Simulation summary

formula, system, theory, remark, "E_onset (O K-edge, σ = 0.25 Mb) [eV]", centroid energy of the O K-edge absorption spectrum between 528 and 548 eV [eV], position of the 1st of 3 absorption peaks at the O K edge [eV], photon energy of O K-edge absorption peak 2 of 3 [eV], energy of the 3rd of 3 peaks in the O K-edge XAS spectrum [eV]
amorphous InGaZnO4, "O atom (neighbours Ga at 1.82 Å (which has 4 O), In at 2.10 Å (4 O), In at 2.11 Å (6 O)), defect-free, quenched sample 7, 1 eV broadening, energy scale calibrated to ZnO's measured peak", r2SCAN with a full core hole, such values missed their lab check; a learned potential made the glass, 532.06, 538.36, 533.7, 536.4, 545.7